Calculated properties

InN4Sc3 (Pm-3m) (-2.4% biaxial strain in (001), no Poisson relaxation) was studied in DFT (PBE) (remark: doubtful), where its average high-frequency dielectric constant equals 11.97 and its long-wavelength refractive index n∞ averaged over polarisation directions equals 3.459.
Within PBE+D3(BJ), In4SeS3 (P3m1) (remark: doubtful) is found to have an average high-frequency dielectric constant of 7.421 and a long-wavelength refractive index n∞ averaged over polarisation directions of 2.724.
Within DFT (PBEsol), zinc-blende GaP (F-43m) is found to have an average high-frequency dielectric constant of 10.62, a long-wavelength refractive index n∞ averaged over polarisation directions of 3.259 and a refractive index difference ne − no of 0.000. In experiments on it, the electronic permittivity is 9.11 (cubic) and the refractive index is 3.37 (sphalerite).
Cl6PbSnZn (P312) was studied in DFT (PBEsol) (remark: doubtful), where its average high-frequency dielectric constant equals 5.018 and its long-wavelength refractive index n∞ averaged over polarisation directions equals 2.240.
AlAsGaP (Pmm2) (uniaxially strained by -2.4% along [010], zero transverse strain) was studied in DFT (PBEsol) (remark: doubtful), where its average high-frequency dielectric constant equals 10.27 and its long-wavelength refractive index n∞ averaged over polarisation directions equals 3.205.
Within r2SCAN meta-GGA, Ba2O6PbTi (I4/m) (lattice fixed to that of Ba2ZrPbO6) is found to have an average high-frequency dielectric constant of 5.942 and a long-wavelength refractive index n∞ averaged over polarisation directions of 2.438.
rock-salt CaO (Fm-3m) was studied in r2SCAN meta-GGA, where its average high-frequency dielectric constant equals 3.521, its long-wavelength refractive index n∞ averaged over polarisation directions equals 1.877 and its refractive index difference ne − no equals 0.000. In the lab, it shows an electronic permittivity of 3.28 (NaCl type) and a refractive index of 1.837 (lime, cubic, at 589 nm).
Within DFT (PBEsol), calcium carbide (I4/mmm) is found to have an average high-frequency dielectric constant of 4.184 and a long-wavelength refractive index n∞ averaged over polarisation directions of 2.046. Experimentally, it has a refractive index of 1.75 (tetragonal, at 589 nm, single value).